crystal, space group, case, functional, remark, result
La3SnO2, I4/mmm, "P substituting for O, 1 in 10", r2SCAN, -, DOS within ~0.4 eV of E_F 0.359 states/eV per atom
CaV2O6, "C2/m, no. 12", "Nb substituting for vanadium (Nb_V), 1 in 6", WC, doubtful: it includes the strain energy of another functional's geometry, ΔE_sub -0.6 eV
BaSrZrTaO6, "F-43m, no. 216", -, SG4, -, K_0 178 GPa
Ni2GaO4, I41/amd, -, LDA, -, DOS within ~0.4 eV of E_F 0.548 states/eV per atom; spin polarisation in the vicinity of the Fermi level 63.07 %; largest local spin magnetic moment μ_spin 1.141 μ_B
SrPd4Bi2, P42/mnm, "(001) surface, 10.9 Å film", HSE06, -, DOS within ~0.2 eV of E_F 0.431 states/eV per atom
CuInHf2O6, "R3, no. 146", "neutral In vacancy (V_In), 40-atom cell", BEEF-vdW, -, computed energy separation between the highest filled and lowest empty states 0.000 eV
CoNiCu3, "I4mm, no. 107", -, EAM (force field), -, K_0 137 GPa
ZnGaNO, Pmc21, -, vdW-DF-cx, -, computed band gap 1.2 eV